Simulation summary

We ran PBE on GaSe in P6₃/mmc, No. 194 ((11-20) in-plane biaxial strain of +2%) and found that its lattice constant a is 3.882 Å, its lattice constant c is 6.903 Å, its density is 5.572 g/cm³, its mean distance to the nearest neighbour is 2.807 Å, its shortest distance from Ga to its first shell of neighbours is 2.807 Å and its longest distance from Ga to its first shell of neighbours is 2.830 Å. In the lab, unstrained GaSe (hexagonal, P63/mmc) shows a density of 5.03 g/cm³.
We ran PBEsol on Ta₃V in P2/m, No. 10 ((001) in-plane biaxial strain of -1.6%) and found that its lattice constant a is 2.758 Å, its lattice constant b is 4.447 Å, its lattice constant c is 5.424 Å, its density is 15.05 g/cm³, its mean distance to the nearest neighbour is 2.730 Å and its shortest distance from Ta to its first shell of neighbours is 2.721 Å.
When Ga2PBr in R3m is calculated with rev-vdW-DF2, the lattice constant a is 3.902 Å, the lattice constant c is 24.12 Å, the density is 3.921 g/cm³ and the mean distance to the nearest neighbour is 2.518 Å.
When HfSi₃CGe₃ in Pmm2, No. 25 ((100) in-plane biaxial strain of -3%) is calculated with PBEsol, the lattice constant a is 3.965 Å, the lattice constant b is 6.959 Å, the lattice constant c is 5.394 Å, the density is 5.497 g/cm³, the mean distance to the nearest neighbour is 2.157 Å and the shortest distance from Hf to its first shell of neighbours is 2.166 Å.
We ran LDA on Ti₄CN₃ in Pmmm, No. 47 ((010) in-plane biaxial strain of -2%) and found that its lattice constant a is 2.912 Å, its lattice constant b is 4.229 Å, its lattice constant c is 5.828 Å, its density is 5.679 g/cm³, its mean distance to the nearest neighbour is 2.057 Å and its shortest distance from C to its first shell of neighbours is 2.056 Å.
When SnGe₉Si₆ in P3m1, No. 156 is calculated with PBE, the lattice constant a is 4.015 Å, the lattice constant c is 26.42 Å, the density is 4.236 g/cm³ and the mean distance to the nearest neighbour is 2.445 Å.
When AgSeVO₅ in Pbcm, No. 57 ((100) in-plane biaxial strain of +0.75%) is calculated with PBEsol, the lattice constant a is 3.905 Å, the lattice constant b is 20.52 Å, the lattice constant c is 5.295 Å, the density is 4.976 g/cm³, the mean distance to the nearest neighbour is 1.780 Å and the shortest distance from V to its first shell of neighbours is 1.623 Å.
When PbBi2Te4 in I-4m2 (at 6 GPa) is calculated with PBE, the lattice constant a is 6.142 Å, the lattice constant c is 12.09 Å, the density is 8.266 g/cm³, the mean distance to the nearest neighbour is 3.037 Å, the shortest distance from Te to its first shell of neighbours is 2.995 Å and the longest distance from Te to its first shell of neighbours is 3.207 Å. Experiment gives PbBi2Te4 (trigonal, R-3m) at ambient pressure a density of 7.92 g/cm³.